Crystal & Symmetry & Method & Result \\
\hline
AgCuH2Pd2 & Cmmm & r2SCAN meta-GGA & formation energy -0.06 eV per atom \\
LiBeP & P4/nmm & r2SCAN meta-GGA & density-of-states mass of the electrons 0.43 mₑ; electron mass in the lightest direction 0.24 mₑ; electron mass in the heaviest direction 1.43 mₑ; electrons' distance to the next band at their edge 1.42 eV; density-of-states mass of the holes 2.16 mₑ; hole mass in the lightest direction 0.30 mₑ \\